formula, case, method, remark, highest filled level relative to the wurtzite film's (aligned at the anions) [eV], lowest empty level relative to the wurtzite film's (aligned at the anions) [eV]
layered hexagonal (held flat) AlN with Hf on 6.25% of the cation sites and compensating vacancies on 2.08% of the cation sites, "clamped to the wurtzite phase's (0001) plane at -3% biaxial strain, one quasi-random Al44Hf3N48 cell", HSE06 on r2SCAN+rVV10 geometries, not checked against measurements, -0.15, -0.05